Calculated properties

Within a photodiode's simulation (drift-diffusion from r2SCAN and HSE06, with an input set by hand), CaMgAl4C4 [P2/m] (wavelength: 405, thickness: 400, diameter: 20, bias: 0.8, gap: HSE06, bands: semilocal, shift: -0.2) (remark: with an input set by hand) is found to have a photodiode bandwidth of 18.18 GHz, a quantum efficiency at 405 nm of 58 %, a bandwidth-efficiency product of 10.46 GHz and a saturation current density of 6529.6 A/cm².

TlGaAl2As4 [Pmn21] was studied in a photodiode's simulation (drift-diffusion, with HSE06's gap and AMSET on r2SCAN's bands), where its photodiode bandwidth equals 41.01 GHz, its bandwidth-efficiency product equals 39.26 GHz, its saturation current density equals 6373.8 A/cm² and its quantum efficiency at 630 nm equals 96 %.